- a free-standing (111) film of 5 cation layers cut from non-polar orthorhombic (Pbcn) HfO2, indexed on a 4.9 × 5.7 × 5.2 Å cell, with 2 × (O replaced by 2 F) on each face per 48 Å² cell: LDA on r2SCAN+rVV10 geometries (remark: not checked against measurements) surface energy (mean of both faces, relative to the crystal and free HF and H2O at 0 K) -0.14 J m-2, formation energy relative to bulk monoclinic P21/c and gas-phase HF and H2O at 0 K 141.6 meV per cation, energy of the parent bulk crystal relative to the bulk monoclinic (P21/c) phase 184.9 meV per cation, E_sub per substitution of 2 F for one O on the pristine slab, using HF and producing H2O (negative when energetically favoured) -2.576 eV, vacuum-level difference ΔE_vac between the two sides (absolute value) 0.00 eV